monoclinic Ga2O3, Pt dopant on a Ga site, charge 0, spin 1/2, on the Ga site with 6 O at a mean 2.00 Å, about C1 symmetry, nucleus: O with 2 Ga at 1.84 to 1.95 Å and 1 Pt at 2.02 Å, 2.02 Å from the atom with the most spin by hybrid DFT (HSE06) -> oxygen-17 hyperfine interaction tensor eigenvalue closest to zero -9.15 MHz, principal component of A(¹⁷O) with the second-largest magnitude -9.48 MHz, ¹⁷O HFC principal value A_ii (greatest in magnitude) -18.4 MHz, A_iso^core(¹⁷O) 1.69 MHz
reaction HCOOH* → HCO* + OH* on Rh(211) precovered with 1.7 hfac per nm², 1.78 nm² cell, hfac: hexafluoroacetylacetonate by harmonic transition-state theory on optB88-vdW//rev-vdW-DF2 (remark: the same calculation in rev-vdW-DF2 missed its lab check on clean surfaces' barriers; the layer has a lower arrangement that the search missed; the search may have missed a lower arrangement of the layer; any barrier to entering the layer is left out) -> log₁₀ of the reaction probability per gas-surface collision at 300 °C, without blocking by the layer -0.6
reaction Co(Cp)* → Co(cyclo[CCHCHCHCH])* + H* on Co/Si-terminated CoSi2(110) by rev-vdW-DF2 -> d_TS(C-H), breaking bond 1.80 angstrom, ν_imag of the transition state (magnitude, slab frozen) 656 cm⁻¹, net atomic Bader charges summed over the adsorbate in the transition state -0.91 e, ZPE difference between transition state and initial state -0.17 eV
Sc(acac)3 adsorbed on Al/Sc-terminated Al3Sc(111) precovered with 6.9 H per nm², 2.03 nm² cell, acac: acetylacetonate by rev-vdW-DF2 (remark: the search may have missed a lower arrangement of the layer) -> length of the longest Sc-O bond within the adsorbed species 2.26 angstrom, length of the longest C-O bond within the adsorbed species 1.49 angstrom
Nb(110) surface carrying 13.0 adsorbed hydrogen atoms per nm², with no termination before adsorption, reaction 1/2 H2(g) → H(surface), periodic surface cell, 0.92 nm² in area by r²SCAN+rVV10 (remark: this method missed its lab check) -> mean reaction energy between zero coverage and this coverage -1.06 eV, interval-averaged reaction energy (coverage from 9.8/nm² to the current coverage) -1.01 eV
the reaction RhCl(CO)2* → Rh(CO)2* + Cl* on Al/Rh-terminated RhAl(110) precovered with 4.0 C2H5 per nm², 1.01 nm² cell by RPBE//rev-vdW-DF2 (remark: the clean surface's value is doubtful) -> transition-state energy relative to that on the clean surface, both referenced to the gas phase 0.97 eV
hydroxylated α-Al2O3(0001), with 15.3 bridging OH per nm², reaction O-AlMeCl* + O → O-AlCl(CH2)* + OH (hydrogen abstraction by a radical; following O-H* + AlMe2Cl → O-AlMeCl* + CH4; the grafted Al is bonded to one O and two OH of the surface), simulation box cross-sectional area: 1.37 nm2 by transition-state theory on rev-vdW-DF2//r²SCAN+rVV10 (remark: not checked against measurements) -> log_10 k(100 °C) for barrier crossing by the adsorbed reactant (k in s⁻¹) 10.4, log_10 k(200 °C) for barrier crossing by the adsorbed reactant (k in s⁻¹) 10.9, log_10 k(300 °C) for barrier crossing by the adsorbed reactant (k in s⁻¹) 11.2, log_10 k(400 °C) for barrier crossing by the adsorbed reactant (k in s⁻¹) 11.5
amorphous indium zinc oxide with an atomic In:Zn ratio of 2:1, O atom (bonded to 2 In and 2 Zn; 1.74 Å from the defect) at interstitial H (charge +1; as a hydroxyl; nearest metals Zn at 2.3 Å, In at 2.6 Å, In at 2.7 Å, In at 2.7 Å and In at 2.8 Å) by DFT (r2SCAN) (remark: not checked against measurements; a learned potential made the glass; the structure isn't a minimum in HSE06; without the cell's charged background, about 0.2 eV higher per unit of positive charge; with the core hole its sign may differ) -> initial-state O 1s core-level shift (CLS) from the mean O binding energy in the defect-free film 0.36 eV, initial-state O 1s core-level shift (CLS) from the same atom's binding energy in the pristine structure 0.16 eV